gaseous HNsBu2, name: di-sec-butylamine / G0W0@ωB97X-D3(BJ)//ωB97X-D3(BJ) / E$_{B}$ of occupied level 7 (numbered from the HOMO, degenerate levels grouped): 12.5 eV / E$_{B}$ of occupied level 8 (numbered from the HOMO, degenerate levels grouped): 12.9 eV / E$_{B}$ of occupied level 9 (numbered from the HOMO, degenerate levels grouped): 13.2 eV / E$_{B}$ of occupied level 10 (numbered from the HOMO, degenerate levels grouped): 13.6 eV / E$_{B}$ of occupied level 11 (numbered from the HOMO, degenerate levels grouped): 14.4 eV / E$_{B}$ of occupied level 12 (numbered from the HOMO, degenerate levels grouped): 14.7 eV
cubic scandium sesquioxide, Ag$_\text{Sc}$ defect, on the 8a site with 6 O neighbours at a mean 2.12 Å / HSE06 (remark: less sure for a partly filled d or f shell; the host's gap may be too narrow) / double donor level (2+/+) above E$_{v}$: 0.73 eV / double donor level (2+/+) below E$_{c}$: 4.98 eV / donor level (+/0) above E$_{v}$: 1.13 eV / donor level (+/0) below E$_{c}$: 4.59 eV / acceptor level (0/-) above E$_{v}$: 1.88 eV / acceptor level (0/-) below E$_{c}$: 3.83 eV
gaseous Ge(NMe2)2, name: bis(dimethylamido)germanium / binary-encounter-Bethe (BEB) theory on G0W0 levels//ωB97X-D3(BJ) (remark: not checked against measurements) / electron-impact TICS at 50 eV: 20.4 Å² / electron-impact TICS at 70 eV: 21.3 Å² / electron-impact TICS at 100 eV: 20.5 Å² / electron-impact TICS at 200 eV: 15.9 Å² / electron-impact TICS at 500 eV: 9.22 Å² / electron-impact TICS at 1000 eV: 5.55 Å²
a-InGaO (In:Ga = 1:2), O atom (bonded to 1 In and 2 Ga; 2.68 Å from the defect) at an O vacancy holding one H (charge +1; as H on metal; the missing O was bonded to 1 In and 2 Ga; nearest metals Ga at 1.7 Å, In at 2.0 Å, Ga at 2.6 Å, Ga at 3.3 Å and In at 3.4 Å) / r2SCAN (remark: such values missed their lab check; a learned potential made the glass) / C_Q(¹⁷O): 5.01 MHz / η (EFG): 0.88
amorphous In-Ga-Zn oxide (In:Ga:Zn = 3:1:2), O atom (of a hydroxyl; neighbours Zn at 2.01 Å (which has 4 O), Ga at 2.04 Å (5 O), Zn at 2.23 Å (5 O); H at 0.987 Å; 0.99 Å from the defect) at interstitial H (charge +1; as a hydroxyl; nearest metals In at 2.5 Å, Zn at 2.5 Å, Zn at 2.5 Å, Ga at 2.7 Å and Ga at 3.0 Å), 1 eV broadening, energy scale calibrated to ZnO's measured peak / LAK with a full core hole on r2SCAN geometries (remark: such values missed their lab check; a learned potential made the glass) / leading-edge position of the O K-edge XAS at σ$_{abs}$ = 0.25 Mb: 533.87 eV / centroid energy of the O K-edge absorption spectrum between 528 and 548 eV: 539.47 eV / oxygen K-edge absorption peak energy (1st of 3 peaks): 536.2 eV / photon energy of O K-edge absorption peak 2 of 3: 538.0 eV / energy of the 3rd of 3 absorption maxima at the oxygen K edge: 540.7 eV
clean Mo(110), band of the symmetric Mo-O stretch of O bonded to three Mo (one mode per cell) at the reacting site after the step OH* → O* + H* (earlier: OH is adsorbed alone), 1.1 nm² cell / rev-vdW-DF2 (remark: not checked against measurements; the product may have lower forms) / IR intensity per cell with the field normal to the surface: 4.0 km/mol
TaN (space group P-62m), (10-11) surface, ε-phase structure, 17.1 Å slab, relaxed in the 1×1 cell, cut between atomic planes 0.53 Å apart, with N outermost on both sides, for the outermost N atom / r2SCAN (remark: r2SCAN probably overstates the clean faces' magnetism) / out-of-plane displacement Δz from the bulk site (positive outward): -0.11 angstrom / lateral atomic relaxation from the bulk-truncated position: 0.10 angstrom / partial charge from Bader analysis: -1.54 e / minimum N-Ta distance: 1.97 angstrom
the reaction Ni(CH2CHCH2)2* → Ni(CH2CHCH2)(CH2CCH2)* + H* on Ni-terminated δ-Ni2Si(100) (axes b < a < c) precovered with 8.6 SiCl per nm², 1.05 nm² cell / r2SCAN+rVV10//rev-vdW-DF2 (remark: the same calculation in rev-vdW-DF2 missed its lab check on clean surfaces' barriers; the layer has a lower arrangement that the search missed; the surface itself rearranges; the layer rearranges into a higher form than its reference, and a lower one may exist; the barrier may be too low, as DFT didn't follow the whole path; the clean surface was searched harder than the layer; it binds differently on the clean surface) / difference in gas-referenced transition-state energy between the covered and clean surfaces (covered − clean): 6.95 eV
GaAs (gallium monoarsenide), F$_\text{As}$ defect, net spin 1 μB at charge +1 and 0 μB at charge 0 / HSE06 + one-dimensional multiphonon theory (remark: one charge is never the lowest (negative U); it has rearranged away from the named sites; one vibration describes it poorly; such values missed their lab check badly, and real capture can be far faster) / hole capture cross-section σ$_{p}$ at 300 K via direct multiphonon emission, defect charge q = 0 before capture: 1.2e-16 cm² / hole capture cross-section σ$_{p}$ at 150 K via direct multiphonon emission, defect charge q = 0 before capture: 2e-18 cm² / hole capture cross-section σ$_{p}$ at 450 K via direct multiphonon emission, defect charge q = 0 before capture: 4.2e-16 cm² / direct multiphonon rate coefficient for hole capture at T = 300 K into the defect with initial charge q = 0: 1.9e-09 cm³/s / thermal activation energy of σ$_{p}$ near 300 K, hole capture by the defect in charge state 0: 0.10 eV
monoclinic InGaZnO$_{4}$ (indium gallium zinc oxide) (space group P2/m, no. 10), nearest-neighbor Sn$_\text{Ga}$–V$_\text{Ga}$ pair, with its cations ordered, net spin 2 μB at charge 0 and 1 μB at charge -1 / HISS (remark: one charge is never the lowest (negative U); the spin is unsure; such values missed their lab check) / luminescence band width at 0 K for capture of an electron by the defect with charge 0: 0.52 eV
amorphous In-Zn oxide (In:Zn = 5:1), O atom (bonded to 3 In and 1 Zn; 3.03 Å from the defect) at an O vacancy (charge +2; the missing O was bonded to 3 In and 1 Zn; nearest metals Zn at 1.3 Å, In at 2.3 Å, In at 2.4 Å, In at 2.9 Å and Zn at 3.2 Å) / HSE06 on r2SCAN geometries (remark: such values missed their lab check; a learned potential made the glass; includes a lasting rearrangement of the glass) / C_Q(¹⁷O): -1.54 MHz
AlN (aluminium nitride), nearest-neighbor Ge$_\text{Al}$–V$_\text{N}$ pair, net spin 1 μB at charge -1 and 0 μB at charge -2, in a metastable form at charge -1 / DD-r2SCAN (remark: one charge is never the lowest (negative U); a lower electronic state was found; such barriers missed their lab check, and real ones can be far lower) / classical electron capture barrier at charge -1 from the configuration coordinate diagram: 0.26 eV / nonradiative electron capture barrier in the Marcus approximation, charge state -1 before capture: 0.21 eV
NH$_{2}$/NH-terminated β-Si$_{3}$N$_{4}$(0001) with 6.0 NH$_{2}$ nm⁻² and 6.0 NH nm⁻², Cl atom (in Cl2H3N2Si; bonded to Si; one of 2 alike) of the adsorbed product of the step N-SiCl3* + N2H4 → N-SiCl2(NHNH2)* + HCl (earlier: SiCl4 binds at N-H and loses Cl as HCl), coverage 0.67 per nm² / r2SCAN+rVV10 (remark: the product may have lower forms) / d(Cl–Si): 2.07 angstrom / height z (z = 0 at the top heavy atom of the adsorbate-free surface): 2.6 angstrom
SiHCl$_{3}$* → SiCl$_{3}$* + H* on the Si-terminated NiSi$_{2}$(111) surface with 7.8 CO/nm² preadsorbed, 1.15 nm² cell / harmonic transition-state theory on r2SCAN+rVV10//rev-vdW-DF2 (remark: the same calculation in rev-vdW-DF2 missed its lab check on clean surfaces' barriers; the layer has a lower arrangement that the search missed; counts from the reactant's rearranged layer; the top may be too high, as its layer is in a higher form than the reactant's; the layer is metastable; only an estimate, as no saddle converged; may be too fast, as any rise to the separated fragments isn't counted) / log₁₀ of the reaction probability per gas-surface collision at 300 °C, without blocking by the layer: -15.1
Zr at the coincidence interface of Mo(110) with Ti-terminated TiN(111), one solute atom per 0.98 nm², matched at 14:13 surface cells, rotated by 0.8°, TiN strained by 0.2% and -2.7% / r2SCAN (remark: this method missed its lab check; an idealized interface, with no sites tried inside the TiN) / effect of solute on work of separation, per solute atom, Rice-Wang (positive = cohesion-enhancing, negative = embrittling), TiN-side fracture surface carrying the solute: 0.53 eV / change in interfacial work of separation ΔW$_{sep}$ per area, solute on the TiN side after fracture: 0.09 J/m²
orthorhombic (Pca2_1) HfO$_{2}$(001) ferroelectric capacitor with W(110) electrodes at zero bias, 8 cation planes thick, bcc W strained to fit the film, abrupt single-domain model, polarization counted from cubic fluorite, with 1 O removed for each outermost cation at its top interface / RPBE on r2SCAN+rVV10 geometries (remark: not checked against measurements) / change in mean electron barrier of both interfaces on polarization reversal (P$_{up}$ − P$_{down}$): -0.80 eV / energy asymmetry between the polar states, E(P$_{up}$) − E(P$_{down}$): 0.57 J/m²